{"formula": "Sr5O4", "sg": "No. 87", "case": "W substituting for Sr (5-fold site), 1/20 substitution", "xc": "AM05", "remark": "doubtful: it includes the strain energy of another functional's geometry", "ΔE_sub [eV]": 6.1}
{"formula": "perovskite ZnGeO3", "sg": "No. 62", "case": "Pb substituting for Ge, 1/8 substitution", "xc": "GGA-PBEsol", "ΔE_sub [eV]": 3.3}
{"formula": "WVGeSi3", "sg": "No. 38", "case": "Hf substituting for W, 1/6 substitution", "xc": "PET-OMat-S (machine-learned potential)", "ΔE_sub [eV]": 0.3}
{"formula": "MoSi2-type AlAu2", "case": "Mn substituting for Al, 1/9 substitution", "xc": "GGA-PBEsol", "ΔE_sub [eV]": 0.9}
{"formula": "MnCo2Ge", "sg": "Fm-3m", "case": "Pt substituting for Ge, 1 in 8", "xc": "r²SCAN", "ΔE_sub [eV]": 1.1}
{"formula": "ZrHf2Mg", "sg": "No. 99", "case": "Ca substituting for Mg, 1/9 substitution", "xc": "TM", "remark": "doubtful: it includes the strain energy of another functional's geometry", "ΔE_sub [eV]": 1.0}
{"formula": "Rh6Mg5P", "sg": "No. 12", "case": "Fe substituting for Rh (13-fold site), 1/12 substitution", "xc": "GGA-PBEsol", "ΔE_sub [eV]": 1.2}
{"formula": "V2ZrTe6", "case": "P substituting for Te (next to 2 V and 1 Zr) in a sheet, 1/18 substitution", "xc": "MACE-MPA-0 (machine-learned potential)", "ΔE_sub [eV]": 0.3}
{"formula": "CuGeO3", "case": "Cr substituting for Cu in a sheet, 1/6 substitution", "xc": "r²SCAN", "ΔE_sub [eV]": -2.4}
{"formula": "Cu2Al3", "sg": "P-3m1", "case": "Sc substituting for Cu, 1 in 18", "xc": "r²SCAN", "ΔE_sub [eV]": 2.2}
{"formula": "Al7Ni", "sg": "No. 225", "case": "Co substituting for Ni, 1/4 substitution", "xc": "r2SCAN-L", "ΔE_sub [eV]": 0.3}
{"formula": "YHfGe", "sg": "P4/nmm", "case": "Zr substituting for Hf, 1 in 8", "xc": "r2SCAN+SOC", "ΔE_sub [eV]": -0.2}
{"formula": "MoSi2-type PdTi2", "sg": "No. 139", "case": "Lu substituting for Ti, 1/18 substitution", "xc": "r²SCAN", "ΔE_sub [eV]": 0.6}
{"formula": "ZnPd6Cr", "sg": "No. 47", "case": "Pt substituting for Pd (next to 2 Cr, 8 Pd and 2 Zn), 1/24 substitution", "xc": "HSE", "remark": "doubtful", "ΔE_sub [eV]": -0.1}
{"formula": "Li3Cs3As2", "sg": "No. 166", "case": "Sn substituting for As, 1/8 substitution", "xc": "GGA-PBEsol", "remark": "doubtful", "ΔE_sub [eV]": 1.8}
{"formula": "Ba3MgAg2", "sg": "P4/mmm", "case": "Pt substituting for Ag, 1 in 8", "xc": "PET-MAD-S 1.6 (machine-learned potential)", "ΔE_sub [eV]": -1.2}